Calculated properties

MACE-MPA-0 (machine-learned potential) predicts that ScInGa2S6 in Imm2, No. 44 has a lowest optical phonon at the zone centre (negative if imaginary) of -102.2 cm⁻¹. PET-OMat-S (machine-learned potential) predicts that V2Cu3Ni3 in Pmmm has a lowest optical phonon at the zone centre (negative if imaginary) of 71.72 cm⁻¹. hybrid DFT (HSE06) predicts that K2Au in P6/mmm has a lowest optical phonon at the zone centre (negative if imaginary) of -55.81 cm⁻¹. hybrid DFT (HSE06) predicts that IrRh6In in P4/mmm has a lowest optical phonon at the zone centre (negative if imaginary) of 109.9 cm⁻¹. PET-OMat-S (machine-learned potential) gives NiPd7Al8 in Cm, No. 8 a lowest optical phonon at the zone centre (negative if imaginary) of 60.89 cm⁻¹. PET-OMat-S (machine-learned potential) predicts that InGa6As7 in R3m has a lowest optical phonon at the zone centre (negative if imaginary) of 30.08 cm⁻¹. MACE-MPA-0 (machine-learned potential) predicts that Hf4Fe3Co in P4/mmm, No. 123 has a lowest optical phonon at the zone centre (negative if imaginary) of 54.21 cm⁻¹. MACE-MPA-0 (machine-learned potential) gives Sr2SiCN4 in C2/m a lowest optical phonon at the zone centre (negative if imaginary) of 86.38 cm⁻¹. SevenNet-l3i5 (machine-learned potential) gives Zr3Nb2Pt in Cmmm, No. 65 a lowest optical phonon at the zone centre (negative if imaginary) of 44.27 cm⁻¹. r2SCAN+D3(BJ) predicts that C12H9NOS2 in P21/c (at 1 GPa) has a lowest optical phonon at the zone centre (negative if imaginary) of 18.06 cm⁻¹. PBEsol+U+D3(BJ) gives Na2Li4UO6 in P-3m1, No. 164 a lowest optical phonon at the zone centre (negative if imaginary) of -172.7 cm⁻¹. DFT (PBEsol) gives Pb2ZrTiO6 in Fm-3m, No. 225 a lowest optical phonon at the zone centre (negative if imaginary) of -140.4 cm⁻¹. MACE-MPA-0 (machine-learned potential) predicts that layered LiCrO2 (+0.8% uniaxial strain along [0001]) (remark: not the ground state) has a lowest optical phonon at the zone centre (negative if imaginary) of 146.8 cm⁻¹. PET-OMat-S (machine-learned potential) predicts that Nb4W5 in C2/m, No. 12 has a lowest optical phonon at the zone centre (negative if imaginary) of 113.9 cm⁻¹. PET-OMat-S (machine-learned potential) predicts that HfV2In in P4/mmm, No. 123 (remark: not the ground state) has a lowest optical phonon at the zone centre (negative if imaginary) of 85.27 cm⁻¹. PET-OMat-S (machine-learned potential) gives MnNi8Cu2 in C2/m, No. 12 a lowest optical phonon at the zone centre (negative if imaginary) of 140.4 cm⁻¹. PET-MAD-S 1.6 (machine-learned potential) predicts that LuCuHgAs2 in P3m1, No. 156 has a lowest optical phonon at the zone centre (negative if imaginary) of 34.80 cm⁻¹. hybrid DFT (HSE06) gives Y2TaNbPb2 in P-4m2, No. 115 a lowest optical phonon at the zone centre (negative if imaginary) of 62.93 cm⁻¹. rVV10 gives C6H6N2OTe2 in P21, No. 4 a lowest optical phonon at the zone centre (negative if imaginary) of 34.49 cm⁻¹. DFT (PBEsol) gives BaPtP6 in C2/m a lowest optical phonon at the zone centre (negative if imaginary) of 50.17 cm⁻¹. MACE-MPA-0 (machine-learned potential) gives Mn3Fe4 in I4/mmm, No. 139 a lowest optical phonon at the zone centre (negative if imaginary) of 113.0 cm⁻¹. DFT (r2SCAN) predicts that PtCoNi in P3m1, No. 156 has a lowest optical phonon at the zone centre (negative if imaginary) of 31.26 cm⁻¹. DFT (PBEsol) gives paraelectric PbBi2Ta2O9 a lowest optical phonon at the zone centre (negative if imaginary) of -72.93 cm⁻¹, an onset of strong absorption (10 per μm) of 3.468 eV, a reflectance at 589 nm of 22.84 %, a refractive index at 589 nm of 2.831, an extinction coefficient at 589 nm of 0.000 and a refractive index at 193 nm of 1.921. PET-MAD-S 1.6 (machine-learned potential) gives Sr2PdLi in P4/mmm, No. 123 a lowest optical phonon at the zone centre (negative if imaginary) of 58.63 cm⁻¹. DFT (PBEsol) gives NbCu3Al in Cmcm, No. 63 a lowest optical phonon at the zone centre (negative if imaginary) of 65.37 cm⁻¹. DFT (PBEsol) predicts that VFeGaC in P-3m1, No. 164 has a lowest optical phonon at the zone centre (negative if imaginary) of 95.81 cm⁻¹. BEEF-vdW gives Al7PAs4Sb2 in R3m a lowest optical phonon at the zone centre (negative if imaginary) of 36.24 cm⁻¹. PET-OMat-S (machine-learned potential) gives ZrNbN in P4/nmm, No. 129 a lowest optical phonon at the zone centre (negative if imaginary) of 129.1 cm⁻¹. Stillinger-Weber (force field) predicts that Cd6ZnS2Se5 in R3m, No. 160 has a lowest optical phonon at the zone centre (negative if imaginary) of 30.47 cm⁻¹. MACE-MPA-0 (machine-learned potential) predicts that Pb2Sb2Te3S2 in Cm has a lowest optical phonon at the zone centre (negative if imaginary) of -117.1 cm⁻¹. DFT (PBEsol) gives CuCoAl2 in P4/mmm a lowest optical phonon at the zone centre (negative if imaginary) of 109.8 cm⁻¹. hybrid DFT (HSE06) gives HfNiAgAl in F-43m, No. 216 a lowest optical phonon at the zone centre (negative if imaginary) of 128.8 cm⁻¹.